Simulation summary

When interstitial nickel (Ni_i) in zinc-blende boron phosphide (charge q = 0, n_def = 1×10²⁰ cm⁻³) is calculated with HSE06 (partly with r2SCAN force constants) + T-matrix and Boltzmann transport (remark: the same calculation in r2SCAN missed its lab check), the lattice thermal conductivity at 300 K (free paths limited by boundaries to 20 nm) is 32.1 W/(m K), the lattice thermal conductivity at 300 K (free paths limited by boundaries to 100 nm) is 86.0 W/(m K) and the lattice thermal conductivity at 300 K (free paths limited by boundaries to 1000 nm) is 163 W/(m K).
When an In atom (bonded to 5 O; to 6 O without the defect; 2.45 Å from the defect) at an O vacancy (charge +2; the missing O was bonded to 2 In and 2 Ga; nearest metals Ga at 2.2 Å, In at 2.3 Å, In at 2.5 Å, Ga at 2.8 Å and Zn at 3.3 Å) in non-crystalline In–Ga–Zn oxide with [In]:[Ga]:[Zn] = 4:1:1 is calculated with r2SCAN (remark: such values missed their lab check, which had only other elements; a learned potential made the glass; includes a lasting rearrangement of the glass), the quadrupole coupling C_Q of ¹¹⁵In is 235 MHz and the field-gradient asymmetry η is 0.88.
We ran ωB97M-V/C-PCM//B3LYP-D4 on H2SO4-assisted hydrolysis of the Si–N bond in the silicon nitride cluster model SiF3-NHSiH3 in aqueous solution (reactants plus 3 explicit H2O, preformed etchant complex conc. 1 M, associative mechanism) (remark: this method missed its lab check; the change with temperature is unreliable; rough, as its top isn't a saddle; ωB97M-V's Si-N barriers are far below those from measured etch rates) and found that its log10 of the Eyring rate per bond in s⁻¹ (80 °C, 1 mol/L of preassociated etchant) is 4.4 and its log10 of the Eyring rate per bond in s⁻¹ (160 °C, 1 mol/L of preassociated etchant) is 4.3.
We ran transition-state theory on optB88-vdW//r2SCAN+rVV10 on bis(acetylacetonato)dioxomolybdenum adsorbed on AlN(0001) with 3/4 ML NH2 and 1/4 ML NH3 on the top-layer Al atoms (1.00 nm² supercell) (remark: not checked against measurements; crowded by its periodic images; the polar slab has an unscreened field) and found that its Arrhenius activation energy of molecular desorption (250 °C) is 1.12 eV, its log10 of the rate constant of molecular desorption in s⁻¹ (150 °C) is 5.7, its log10 of the rate constant of molecular desorption in s⁻¹ (250 °C) is 8.3, its log10 of the rate constant of molecular desorption in s⁻¹ (350 °C) is 10.0 and its log10 of the rate constant of molecular desorption in s⁻¹ (450 °C) is 11.2.